Compound; Symmetry; System; Method; Remark; Result; experiment
Sc4TiSb5; -; slab cut parallel to the (001) plane, roughly 14 Å in thickness, a {100} face of the cubic parent, outermost scandium substituted with lanthanum; WC; -; work function 4.35 eV; -
Ag2GeS3; #36; -; SCAN; doubtful: it includes the strain energy of another functional's geometry; formation energy -0.28 eV/atom; formation enthalpy -198 kJ/mol, or -0.342 eV/atom (298 K, EMF)